Simulation summary

crystal	case	theory	remark	initial-state chemical shift of the O 1s binding energy from its mean in the defect-free film [eV]	O 1s binding energy shift in the initial-state approximation, relative to the same atom without the defect [eV]
non-crystalline In–Ga–Zn oxide with [In]:[Ga]:[Zn] = 2:1:2	O atom (bonded to 2 In and 1 Zn; 2.85 Å from the defect) at an O vacancy with one H 2.2 Å away (charge -1; as H on metal; the missing O was bonded to 2 In and 1 Zn; the metals nearest to the vacant site are Zn at 1.7 Å, In at 2.0 Å, In at 2.4 Å, Zn at 2.9 Å and Ga at 3.5 Å)	DFT-r2SCAN	not checked against measurements; a learned potential made the glass; metals trap two of the electrons, and in HSE06 such forms are almost never as stable as charge +1; without the cell's charged background, about 0.2 eV higher per unit of positive charge; with the core hole its sign may differ	-0.22	0.49